Simulation summary

According to r2SCAN, Sn3CdTeSSe2 (Amm2) (on the lattice of CdZn3TeSSe2) has a lowest optical phonon frequency at Γ (imaginary shown as negative) of -85.86 cm^-1. According to rVV10, Zr3S2Se4 (P3m1) has a lowest optical phonon frequency at Γ (imaginary shown as negative) of 21.83 cm^-1. According to PBEsol, tetragonal molybdenum digermanide (-3.6% uniaxial strain along [100]) has a lowest optical phonon frequency at Γ (imaginary shown as negative) of 196.0 cm^-1. At the PET-MAD-S 1.6 (machine-learned potential) level, Al2AgLiSe4 (I-4) shows a lowest optical phonon frequency at Γ (imaginary shown as negative) of 50.77 cm^-1. At the MACE-MPA-0 (machine-learned potential) level, Ti4N3 (Cmmm) (-2.25% uniaxial strain along [010]) shows a lowest optical phonon frequency at Γ (imaginary shown as negative) of 187.2 cm^-1. According to PET-MAD-S 1.6 (machine-learned potential), ZnMg5Te6 (P-31m) (+2% uniaxial strain along [0001], other dimensions held) has a lowest optical phonon frequency at Γ (imaginary shown as negative) of 31.27 cm^-1. According to PET-OMAD-S (machine-learned potential), MoTiTaP3 (R3) has a lowest optical phonon frequency at Γ (imaginary shown as negative) of 168.5 cm^-1. At the PBEsol level, CsAlSeS (Ama2) (+1% uniaxial strain along [001]) shows a lowest optical phonon frequency at Γ (imaginary shown as negative) of 28.15 cm^-1, a mean clamped-ion dielectric constant of 3.526 and an isotropically averaged refractive index n(λ → ∞) of 1.878.